Calculated properties

* C16H11NO3 [P-1]: r²SCAN+rVV10 E_form -0.12 eV/atom
* NiGe [P6/mmm]: r²SCAN E_form -0.17 eV/atom
* Ir5RhB4 [C2/m]: r²SCAN E_form -0.26 eV/atom
* SnCaBa2Te4 [P2/m]: r²SCAN+rVV10 E_form -1.56 eV/atom
* CoBaP [Cmce]: r²SCAN E_form -0.84 eV/atom
* Au13Ge2 [P-1]: r²SCAN E_form 0.07 eV/atom
* Al3CuIr2Sc3 [P-62m]: r²SCAN E_form -0.81 eV/atom
* KIn(TeO3)2 [Pnma]: r²SCAN E_form -1.49 eV/atom
* Ba2PO4I [P21/c]: r²SCAN E_form -2.98 eV/atom
* SnRuMg2 [P63/mmc]: r²SCAN E_form -0.18 eV/atom
* K2Cr2NpS6 [C2/m]: r²SCAN E_form -1.47 eV/atom
* Ag2PtMg3 [P4/mmm]: r²SCAN E_form -0.44 eV/atom